Calculated properties

Crystal & Symmetry & Functional & Electronic density of states near the Fermi level (within about 0.2 eV) [states/eV per atom] & Fermi-surface average of v$_F$ [10⁵ m/s] & DOS spin polarization near E$_F$ [%] & Maximum local spin moment [μB] \\
\hline
FePt2Ni & P-6m2 & PBE & 1.058 & 3.051 & -61.71 & 2.915 \\